Computed values

initially clean Ru(0001) after adsorption of 7.9 I atoms per nm², reaction 1/2 I2(g) → I(surface), lateral cell area of 0.76 nm²
functional: RPBE//r²SCAN+rVV10
remark: r2SCAN+rVV10 missed its lab check
mean reaction energy (from zero up to this coverage): -0.94 eV
mean reaction energy (from 5.3 per nm² up to this coverage): 0.84 eV